Calculated properties

Compound  Space group  Case  Method  Remark  Result
Pd5ZnAs  P4/mmm, tetragonal  on the lattice of Pd5ZnP  DFT-PBEsol  without LO-TO splitting  highest Γ-point phonon frequency 276 cm-1
AgYScAl  F-43m, cubic  -  SevenNet-0 (machine-learned potential)  -  longitudinal sound speed in the polycrystalline material 4.111 km s⁻¹; vt (polycrystal) 1.736 km s⁻¹; Debye temperature (elastic) 208.0 K
Na2K3Br5  C2/m, monoclinic  -  DFT-r2SCAN  -  ΔHf -1.99 eV/atom
RbKLiAs  P2_1/m, monoclinic  -  optB86b-vdW  -  atomic volume 31.5 A^3/atom